Calculated properties

Calculations on Pt substituting for W (Pt_W) in 2H-tungsten(IV) selenide with r2SCAN+rVV10 with HSE06 band edges yield a ZPL for capture of a valence-band hole (initial charge state -1) of 0.79 eV, a lattice reorganization energy λ (h⁺ capture, initial q = -1) of 0.08 eV and an emission FWHM at 300 K for hole capture in charge state -1 of 0.15 eV.
Calculations on the reaction TaCl5 → TaCl4* + Cl* (dissociative adsorption) on bare Ru(0001) surface (1.01 nm² cell) with r2SCAN+rVV10 yield a transition-state interatomic distance of the Ta–Cl bond broken in the reaction of 3.06 Å and a lower bound on the imaginary frequency of the transition state of 21 1/cm.
With r2SCAN+rVV10, we obtain for the reaction FeH* + Cl* → Fe vacancy + FeHCl(g) at a top Fe atom (originally bonded to 5 Cl) on FeCl2(10-14) (1.50 nm² cell) (remark: not checked against measurements; a structure isn't fully relaxed; includes a rearrangement of the surface; the vacancy's form may be peculiar to r2SCAN+rVV10) a ΔE_des of the etch product of 2.46 eV.
With RPBE on rescaled rev-vdW-DF2 geometries, we obtain for Zn in place of one Co atom 4.3 Å below the Co/Si-terminated CoSi(100) surface (remark: the same calculation in rev-vdW-DF2 missed its lab check on pure metals; the clean slab may be magnetic) a substitution energy ΔE_sub (Zn source: solid Zn, Co sink: bulk ferromagnetic Co) of 2.03 eV.
With r2SCAN+rVV10, we obtain for acetone adsorbed on amorphous SiO2 with 4.1 OH per nm² (coverage 0.69 per nm², reacted: its O on 1 Si, 1 of its C on 1 O, inserted into a surface bond, and in the surface 1 Si-O bond opened) (remark: this method missed its lab check; one small patch, and a learned potential made the glass; the surface is metastable, as it has a lower form; other products may be lower) a reactive adsorption energy from the gas (negative if exothermic) of -1.30 eV.
With r2SCAN, we obtain for an O atom (bonded to 1 In and 2 Ga at 1.84 to 2.50 Å) in low-density amorphous structure of InGaZnO4 at 5.53 grams per cubic centimetre (defect-free, quenched sample 6) (remark: such values missed their lab check; a learned potential made the glass; the sign means little, as η is near 1) a ¹⁷O QCC (C_Q) of -4.93 MHz and an EFG tensor asymmetry of 0.97.
With r2SCAN with half a core hole, we obtain for an O atom (neighbours Zn at 2.01 Å (which has 4 O), In at 2.13 Å (5 O), In at 2.15 Å (5 O), Zn at 2.16 Å (4 O); 2.31 Å from the defect) at an O vacancy (charge +2; the missing O was bonded to 2 In, 1 Ga and 1 Zn; nearest metals In at 2.3 Å, In at 2.3 Å, Zn at 2.5 Å, Ga at 2.9 Å and In at 3.3 Å) in a-In–Ga–Zn–O with cation ratio In:Ga:Zn = 5:1:3 (1 eV broadening, energy scale calibrated to ZnO's measured peak) (remark: such values missed their lab check; a learned potential made the glass; the structure isn't a minimum in HSE06; includes a lasting rearrangement of the glass) an O K-edge XANES onset energy at σ = 0.25 Mb of 530.64 eV, an O K-edge XAS centroid (528–548 eV) of 538.82 eV, a photon energy of the 1st of 3 absorption maxima at the oxygen K edge of 533.7 eV, an absorption peak position E_peak at the O K edge (peak 2 of 3) of 538.8 eV and an E_peak (O K-edge absorption, peak 3 of 3) of 542.0 eV.
With transition-state theory on r2SCAN+rVV10, we obtain for the reaction O-H* + HfCp2Me2 → O-Hf(C5H5)2Me* + CH4 (HfCp2Me2 = bis(cyclopentadienyl)dimethylhafnium) on hydroxylated m-ZrO2(-111) surface (4.5 bridging OH/nm²) (1.33 nm² cell, gas at 10 Pa) (remark: this method missed its lab check on sticking probabilities) a log10 of the back-reaction rate constant in s⁻¹ at 250 °C of -7.6 and a log10 of the reaction probability per surface collision at 250 °C of -0.3.
Calculations on the reaction MoCl5 → MoCl5* (between the inhibitors) at a full inhibitor layer of 1-hexene (bound by BuCHCH2 → C6H11* + ½ H2; 3.4 per nm²) on pristine W(110) (1.48 nm² cell) with rev-vdW-DF2//r2SCAN+rVV10 (remark: not checked against measurements; the adsorbed precursor is ionized, so this holds only at about one per cell; the inhibitors move aside, over an unknown barrier; the top may be a constrained point on the way into the layer) yield a ΔE‡ (from the adsorbed state) of 0.83 eV.
With HSE06, we obtain for Ge on Sn's site in free-standing monolayer SnO (remark: the defect holds the carrier little better than the perfect sheet does; an unsure charge correction; such values missed their lab check) a (-/2-) defect level above the top of the valence band of 3.75 eV, a (-/2-) defect level below the bottom of the conduction band of 0.24 eV and a (-1/-2) transition level referenced to vacuum of -2.35 eV.
Calculations on an ordered monolayer of the thiol C11H24OS (R-SH → RS* + ½ H2, R = 11-hydroxyundecyl) on clean copper (111) surface with rev-vdW-DF2 (remark: not checked against measurements; without the metal adatoms that real thiolates bind; a small difference, which magnifies errors) yield a ΔE_rxn per additional molecule for a coverage change from 3.64 to 4.55 nm⁻² (exothermic if negative) of -1.9 eV and a ΔE_rxn per additional molecule for a coverage change from 4.55 to 5.21 nm⁻² (exothermic if negative) of -2.5 eV.
Calculations on the surface reaction Mo(NH)F(ads) → Mo(NH)(ads) + F(ads) on the Mo/N-terminated (001) plane of β-Mo2N with harmonic transition-state theory on r2SCAN+rVV10//rev-vdW-DF2 (remark: the same calculation in rev-vdW-DF2 missed its lab check on barriers; the program warned about an electronic state) yield a base-10 logarithm of the per-site reverse rate constant in s⁻¹ at 300 °C and unit coverages of 10.8.